First-principles data

We ran r2SCAN+rVV10 on a-Ge–As–Te (48 at.% Ge, 5 at.% As and 47 at.% Te) (remark: a learned potential made the glass) and found that its mass density ρ_m is 5.467 g/cm^3, its Young modulus is 30.2 GPa, its ⟨CN⟩ is 3.04, its average nearest-neighbor bond length is 2.681 Å and its formation energy per atom is 0.0753 eV/atom.
We ran r2SCAN+rVV10 on amorphous Al50Mg23Hf22Nb5 oxide (remark: a learned potential made the glass) and found that its mass density ρ_m is 5.012 g/cm^3, its Young modulus is 138 GPa, its average cation coordination number is 5.15, its average nearest-neighbor bond length is 1.946 Å and its formation energy per atom is -3.27 eV/atom.
We ran r2SCAN on Co–Y–B metallic glass (77 at.% Co, 18 at.% Y and 5 at.% B) (remark: a learned potential made the glass) and found that its mass density ρ_m is 7.352 g/cm^3, its ⟨CN⟩ is 11.8, its average nearest-neighbor bond length is 2.667 Å and its formation energy per atom is 0.0285 eV/atom.
When a-La-Al-Hf-O-N (cation ratio La:Al:Hf = 46:35:19, N/(N+O) = 0.4) is calculated with r2SCAN+rVV10 (remark: a learned potential made the glass), the mass density ρ_m is 5.964 g/cm^3, the Young modulus is 95.5 GPa, the average cation coordination number is 5.30, the average nearest-neighbor bond length is 2.255 Å and the formation energy per atom is -2.68 eV/atom.
We ran r2SCAN+rVV10 on amorphous La64Sr36 oxide (remark: a learned potential made the glass) and found that its mass density ρ_m is 5.469 g/cm^3, its Young modulus is 66.1 GPa, its average cation coordination number is 5.67, its average nearest-neighbor bond length is 2.452 Å and its formation energy per atom is -3.40 eV/atom.
When a-La-Hf-O-N (cation ratio La:Hf = 65:35, N/(N+O) = 0.09) is calculated with r2SCAN+rVV10 (remark: a learned potential made the glass), the mass density ρ_m is 7.264 g/cm^3, the Young modulus is 93.9 GPa, the average cation coordination number is 6.37, the average nearest-neighbor bond length is 2.364 Å and the formation energy per atom is -3.52 eV/atom.
When Co–Hf–Zr metallic glass (73 at.% Co, 20 at.% Hf and 7 at.% Zr) is calculated with r2SCAN (remark: a learned potential made the glass), the mass density ρ_m is 10.41 g/cm^3, the average nearest-neighbor bond length is 2.675 Å and the formation energy per atom is -0.0846 eV/atom.
We ran r2SCAN+rVV10 on amorphous Hf46Al32Si22 oxide (remark: a learned potential made the glass) and found that its mass density ρ_m is 6.187 g/cm^3, its Young modulus is 126 GPa, its average cation coordination number is 5.32, its average nearest-neighbor bond length is 1.947 Å and its formation energy per atom is -3.38 eV/atom.
We ran r2SCAN+rVV10 on a-Si0.74Sr0.26Ox (remark: a learned potential made the glass) and found that its mass density ρ_m is 2.969 g/cm^3, its Young modulus is 57.7 GPa, its average cation coordination number is 4.63, its average nearest-neighbor bond length is 1.975 Å and its formation energy per atom is -3.07 eV/atom.
When Fe–B metallic glass (73 at.% Fe and 27 at.% B) is calculated with r2SCAN (remark: a learned potential made the glass), the mass density ρ_m is 7.219 g/cm^3, the ⟨CN⟩ is 12.0, the average nearest-neighbor bond length is 2.426 Å and the formation energy per atom is -0.0131 eV/atom.
When a-Ge–Sb–Te–Se (22 at.% Ge, 10 at.% Sb, 29 at.% Te and 39 at.% Se) is calculated with r2SCAN+rVV10 (remark: a learned potential made the glass), the mass density ρ_m is 4.894 g/cm^3, the Young modulus is 17.3 GPa, the ⟨CN⟩ is 2.59, the average nearest-neighbor bond length is 2.555 Å and the formation energy per atom is -0.104 eV/atom.
We ran a learned potential on a-Ga–As–Se (11.5 at.% Ga, 24 at.% As and 64.5 at.% Se) and found that its ρ_mass is 4.371 g/cm^3, its number density is 34.21 atoms/nm³ and its ⟨r⟩ is 2.532.
When a-Sc0.44Ta0.31Hf0.25Ox is calculated with r2SCAN+rVV10 (remark: a learned potential made the glass), the mass density ρ_m is 6.791 g/cm^3, the Young modulus is 123 GPa, the average cation coordination number is 6.03, the average nearest-neighbor bond length is 2.066 Å and the formation energy per atom is -3.51 eV/atom.
We ran r2SCAN+rVV10 on a-HfLaOx (Hf:La = 88:12) (remark: a learned potential made the glass) and found that its mass density ρ_m is 9.021 g/cm^3, its Young modulus is 138 GPa, its average cation coordination number is 6.55, its average nearest-neighbor bond length is 2.161 Å and its formation energy per atom is -3.75 eV/atom.
We ran r2SCAN on Fe–P metallic glass (82 at.% Fe and 18 at.% P) (remark: a learned potential made the glass) and found that its mass density ρ_m is 7.166 g/cm^3, its ⟨CN⟩ is 12.3, its average nearest-neighbor bond length is 2.567 Å and its formation energy per atom is -0.0821 eV/atom.
When a-Si-La-Zr-O-N (cation ratio Si:La:Zr = 52:25:23, N/(N+O) = 0.12) is calculated with r2SCAN+rVV10 (remark: a learned potential made the glass), the mass density ρ_m is 4.332 g/cm^3, the Young modulus is 96.2 GPa, the average cation coordination number is 5.30, the average nearest-neighbor bond length is 2.084 Å and the formation energy per atom is -3.09 eV/atom.
We ran r2SCAN+rVV10 on a-Ge–S (27 at.% Ge and 73 at.% S) (remark: a learned potential made the glass) and found that its mass density ρ_m is 2.474 g/cm^3, its Young modulus is 11.0 GPa, its ⟨CN⟩ is 2.54, its average nearest-neighbor bond length is 2.209 Å and its formation energy per atom is -0.225 eV/atom.
We ran r2SCAN+rVV10 on amorphous hafnium germanium oxide (Ge/(Hf+Ge) = 0.05) (remark: a learned potential made the glass) and found that its mass density ρ_m is 9.234 g/cm^3, its Young modulus is 143 GPa, its average cation coordination number is 6.29, its average nearest-neighbor bond length is 2.094 Å and its formation energy per atom is -3.63 eV/atom.
When a-In0.47Ge0.2Sn0.17Al0.16Ox is calculated with r2SCAN+rVV10 (remark: a learned potential made the glass), the mass density ρ_m is 5.857 g/cm^3, the Young modulus is 104 GPa, the average cation coordination number is 5.30, the average nearest-neighbor bond length is 2.031 Å and the formation energy per atom is -1.99 eV/atom.
When Fe–Ta–Si–P metallic glass (69 at.% Fe, 10 at.% Ta, 16 at.% Si and 5 at.% P) is calculated with r2SCAN (remark: a learned potential made the glass), the mass density ρ_m is 8.309 g/cm^3, the ⟨CN⟩ is 12.3, the average nearest-neighbor bond length is 2.603 Å and the formation energy per atom is -0.0848 eV/atom.
When a-InMgOx (In:Mg = 79:21) is calculated with r2SCAN+rVV10 (remark: a learned potential made the glass), the mass density ρ_m is 6.319 g/cm^3, the Young modulus is 118 GPa, the average cation coordination number is 5.44, the average nearest-neighbor bond length is 2.139 Å and the formation energy per atom is -1.97 eV/atom.
We ran r2SCAN on amorphous Ti53Zr47 (remark: a learned potential made the glass) and found that its mass density ρ_m is 5.625 g/cm^3, its ⟨CN⟩ is 12.1, its average nearest-neighbor bond length is 3.043 Å and its formation energy per atom is 0.136 eV/atom.
We ran r2SCAN+rVV10 on a-Zn0.66Al0.19Sn0.15Ox (remark: a learned potential made the glass) and found that its mass density ρ_m is 5.420 g/cm^3, its Young modulus is 116 GPa, its average cation coordination number is 4.60, its average nearest-neighbor bond length is 1.975 Å and its formation energy per atom is -1.95 eV/atom.
We ran r2SCAN+rVV10 on amorphous As44Ga20Se36 (remark: a learned potential made the glass) and found that its mass density ρ_m is 4.709 g/cm^3, its Young modulus is 28.7 GPa, its ⟨CN⟩ is 3.04, its average nearest-neighbor bond length is 2.456 Å and its formation energy per atom is -0.220 eV/atom.